{"formula": "BaSrRu2Rh4In8", "sg": "P2/m", "xc": "DFT (r2SCAN)", "mean distance from the Ru site to its 14 nearest neighbours [Å]": 2.945}